Task: estimate the PET-OMAD-S (machine-learned potential) result for Sc2CuAl (Amm2).
Answer: ΔHf -0.30 eV per atom

Q: What does DFT (PBEsol) give for CuHg2InSe4 (Cm)?
A: The wavenumber of the lowest-lying optical phonon at the Brillouin zone centre (negative if imaginary) is 21.18 cm⁻¹.

Q: What does HSE06 hybrid DFT give for Mg2Au2AlGa (P-4m2)?
A: The density of states within about 0.4 eV of the Fermi energy is 0.334 states/eV per atom, the maximum zone-centre phonon frequency ω_max of the modelled cell is 279.3 cm⁻¹ and the alloy formation enthalpy from the F-43m parent compounds MgAuGa and MgAuAl is -1.656 meV/atom.

Q: What does HSE06 hybrid DFT give for CsLiPdF6 (P312)?
A: The calculated VBM–CBM gap is 4.51 eV.

Q: What does r2SCAN meta-GGA give for rhombohedral LaAlO3 (R-3c)?
A: The calculated VBM–CBM gap is 4.38 eV.
Experimentally, it has a band gap of 5.6 eV (perovskite).

Task: estimate the N12 result for MnFe2ZnN (P4/mmm).
Answer: ΔHf -0.22 eV per atom

Q: What does r2SCAN meta-GGA give for Ti6PdSb (Pm-3)?
A: The ΔHf is -0.40 eV per atom.

Q: What does HSE06 hybrid DFT give for TiRh2Pd (P4/mmm)?
A: The ΔHf is -0.74 eV per atom.

Task: estimate the rVV10 result for W4SSe7 (P3m1).
Answer: calculated density 8.671 g/cm³, average nearest-neighbor distance ⟨dNN⟩ 2.568 Å, cell parameter a 3.339 Å, unit-cell parameter c 26.18 Å and mean distance between the tungsten site and the 6 closest atoms 2.574 Å

Task: estimate the r²SCAN-L result for BePbSb2 (I-42d) ((100) biaxial strain, ε = -1%).
Answer: density of states within about 0.2 eV of the Fermi energy 0.120 states/eV per atom, E(ε) − E(0) 1.261 meV/atom and average in-plane stress (tensile positive) -0.701 GPa

Q: What does r2SCAN meta-GGA give for In3AlN2Sb2 (Pmm2) (remark: without LO-TO splitting)?
A: The ω_max(Γ) is 548 cm⁻¹.

Q: What does PBEsol+D3 give for SiSeS (I212121)?
A: The alloy formation enthalpy from the I-42d parent compounds SiS2 and SiSe2 is 5.548 meV/atom.